Sn3Ru4Mn [I4/mmm]
functional: MACE-MPA-0 (machine-learned potential)
Hill-averaged shear modulus G_H: 81.18 GPa
E_Hill: 212.4 GPa
highest Γ-point phonon frequency of the simulation cell: 218.5 cm⁻¹
Hill-averaged Poisson ratio: 0.308
v_L (polycrystal): 5.250 km/s
v_t (polycrystal): 2.765 km/s

Rh3IrHf4As4 [P-43m]
functional: PBEsol
Hill-averaged shear modulus G_H: 61.76 GPa
E_Hill: 165.4 GPa
c11: 234.7 GPa
c12: 139.8 GPa
c44: 73.70 GPa

Ga2Fe3Re3 [Pmmm]
functional: MACE-MPA-0 (machine-learned potential)
Hill-averaged shear modulus G_H: 61.29 GPa
E_Hill: 167.9 GPa
Hill-averaged Poisson ratio: 0.370
v_L (polycrystal): 4.767 km/s
v_t (polycrystal): 2.165 km/s
elastic Debye temperature θ_D: 303.4 K

AlCu4Ag2 [Imm2]
functional: EAM (force field)
remark: doubtful: it relaxed to a cell whose proportions differ from the given one's by over 8%
Hill-averaged shear modulus G_H: 22.14 GPa
E_Hill: 62.24 GPa
Hill-averaged Poisson ratio: 0.406
v_L (polycrystal): 4.133 km/s
v_t (polycrystal): 1.644 km/s
elastic Debye temperature θ_D: 228.0 K

Sn2TiLu3N2 [P3m1]
functional: PET-OMat-S (machine-learned potential)
Hill-averaged shear modulus G_H: 67.41 GPa
E_Hill: 166.6 GPa
c11: 187.0 GPa
c12: 63.37 GPa
c13: 60.20 GPa
c33: 204.3 GPa

RhMnZrGe [F-43m]
functional: PBEsol
Hill-averaged shear modulus G_H: 81.31 GPa
E_Hill: 215.4 GPa
c11: 329.3 GPa
c12: 142.0 GPa
c44: 73.97 GPa

In4PSb3 [I-42m], in the unit cell of In4AsSb3
functional: PET-OMAD-S (machine-learned potential)
Hill-averaged shear modulus G_H: 20.64 GPa
E_Hill: 52.87 GPa
c11: 58.14 GPa
c12: 30.99 GPa
c13: 31.20 GPa
c33: 58.44 GPa

Ni9Co2Fe [P4/mmm]
functional: EAM (force field)
Hill-averaged shear modulus G_H: 76.55 GPa
E_Hill: 200.2 GPa
c11: 226.9 GPa
c12: 146.6 GPa
c13: 147.4 GPa
c33: 225.6 GPa

Mo5Ti3 [Pbam]
functional: PET-MAD-S 1.6 (machine-learned potential)
Hill-averaged shear modulus G_H: 63.45 GPa
E_Hill: 169.5 GPa
energy per atom referenced to the Cmmm structure: 40.66 meV/atom
Hill-averaged Poisson ratio: 0.336
v_L (polycrystal): 5.633 km/s
v_t (polycrystal): 2.802 km/s

MgFr4P2 [R-3m]
functional: PET-MAD-S 1.6 (machine-learned potential)
Hill-averaged shear modulus G_H: 4.95 GPa
E_Hill: 13.40 GPa
c11: 23.11 GPa
c12: 13.59 GPa
c13: 8.14 GPa
c33: 30.50 GPa

CuTi2Hf [P4/mmm]
functional: PET-OMat-S (machine-learned potential)
Hill-averaged shear modulus G_H: 52.50 GPa
E_Hill: 136.1 GPa
c11: 177.6 GPa
c12: 70.96 GPa
c13: 92.51 GPa
c33: 137.4 GPa

SnSr3H2 [Cmcm]
functional: PBEsol
Hill-averaged shear modulus G_H: 19.35 GPa
E_Hill: 47.77 GPa
Hill-averaged Poisson ratio: 0.234
v_L (polycrystal): 3.703 km/s
v_t (polycrystal): 2.181 km/s
elastic Debye temperature θ_D: 242.6 K

KVN2 [Fd-3m]
functional: PET-OMat-S+D3(BJ) (machine-learned potential)
Hill-averaged shear modulus G_H: 29.78 GPa
E_Hill: 81.85 GPa
c11: 129.5 GPa
c12: 97.83 GPa
c44: 45.40 GPa
Hill-averaged Poisson ratio: 0.374

Au3Mo [I4/mmm]
functional: EAM (force field)
remark: doubtful: it relaxed to a cell whose proportions differ from the given one's by over 8%
Hill-averaged shear modulus G_H: 27.76 GPa
E_Hill: 78.60 GPa
c11: 173.6 GPa
c12: 144.3 GPa
c13: 146.8 GPa
c33: 175.6 GPa

InGa2Al3As6 [P3m1], on the lattice of InGa2Al3P6
functional: PBEsol
Hill-averaged shear modulus G_H: 33.21 GPa
E_Hill: 90.46 GPa
c11: 157.2 GPa
c12: 92.65 GPa
c13: 72.04 GPa

Rh2Ni3 [I4/mmm]
functional: PET-OMat-S (machine-learned potential)
Hill-averaged shear modulus G_H: 92.68 GPa
E_Hill: 242.4 GPa
c11: 347.4 GPa
c12: 127.5 GPa
c13: 177.8 GPa
c33: 243.8 GPa